Simulation summary

## Ca₃Ir₂Si₄ in C2/m, #12
AM05 results
density of electronic states g(E) within roughly 0.4 eV on either side of the Fermi level: 0.418 states/eV per atom

## Sc₂SbBi in Pbcm, #57
HSE12s results
density of electronic states g(E) within roughly 0.4 eV on either side of the Fermi level: 0.169 states/eV per atom

## NbWIr3Co3 in Amm2, Ru substituting for Ir (site 1 of 2), 1 in 12
HSEsol results
density of electronic states g(E) within roughly 0.4 eV on either side of the Fermi level: 0.304 states/eV per atom
spin polarization around the Fermi energy: -3.81 %
total spin magnetic moment of the cell: 13.9 μB
largest local magnetic moment (spin contribution): 1.862 μB

## Na3CoO2 in P42/mnm, (100) surface, 13.9 Å film
r2SCAN+rVV10 results
magnetic moment: 0.33 Bohr magnetons per atom